First-principles data

Within PET-OMat-S+D3(BJ) (machine-learned potential), FeCuO3 (space group R-3) (remark: not the ground state) is found to have a lowest optical phonon frequency at Γ (imaginary shown as negative) of 173.7 cm-1.
Neutral antisite Si on the Ge sublattice in VW2GeSi5 (space group I4mm) (36-atom cell) was studied in DFT-PBEsol, where its electronic density of states near the Fermi level (within about 0.4 eV) equals 0.262 states/eV per atom.
Pt5Cu4 (space group I4/mmm) was studied in PET-OMAD-S (machine-learned potential), where its enthalpy of formation equals -0.09 eV atom⁻¹.
Within DFT (r2SCAN), Ni4Au2CuAgPb8 (space group C2/m) is found to have a mean atomic volume of 21.2 Å³ per atom.
Within r2SCAN-L, a neutral Cu vacancy in Ca3Cu2O5 (space group Immm) (50-atom cell, from the pure elements) (remark: doubtful: it includes the strain energy of another functional's geometry) is found to have a formation energy E_f of 1.17 eV.
Cs2SrZn2Se4 (space group C2/m) was studied in hybrid DFT (HSE06), where its minimum nearest-neighbour distance equals 2.411 Å.
Within optB86b-vdW, a neutral Ba vacancy in BaRh2P2 (space group I4/mmm) (25-atom cell, from the pure elements) (remark: doubtful: it includes the strain energy of another functional's geometry) is found to have a formation energy E_f of 2.77 eV.
An isolated sheet of Nb2CSe2 (space group P-3m1) (2 layers) was studied in rVV10, where its workfunction equals 5.20 eV.